compound & space group & theory & result \\
\hline
Ag4HgCl8 & P-1 & HSE & size of the largest magnetic moment inside any silver atomic sphere 0.41 μ_B; size of the largest magnetic moment inside any chlorine atomic sphere 0.25 μ_B \\
FrSeF6 & R-3m & r²SCAN & principal component of the electric field gradient at the francium site 2.39 ×10²¹ V/m²; η of the EFG at Fr 0.12; principal component of the electric field gradient at the selenium site -0.23 ×10²¹ V/m²; η of the EFG at Se 0.00; principal component of the electric field gradient at the fluorine site 20.5 ×10²¹ V/m²; η of the EFG at F 0.05 \\
C$_{14}$H$_{11}$Br$_2$N & P2$_1$ & r²SCAN+rVV10 & calculated band-gap energy 2.86 eV \\
I6 Na2 Tc1 & R$\bar{3}$ & r²SCAN+rVV10 & nearest-neighbour bond length d(Tc–I) 2.75 Å; nearest-neighbour bond length d(Na–I) 3.14 Å \\
Rb4TlAc3O8 & R-3m & r²SCAN & calculated band-gap energy (incl. SOC) 0.87 eV \\
Al9 La2 Rh3 & Cmcm & r²SCAN & average imaginary part of the interband relative permittivity (800–2500 nm) 18 \\
Rh3 Zn5 & I4/mmm & r²SCAN & formation energy -0.41 eV per atom \\
In1 Mg3 Pd4 & I4/mmm & r²SCAN & resistivity–mean free path product along the worst axis 9.24 ×10⁻¹⁶ Ω m² \\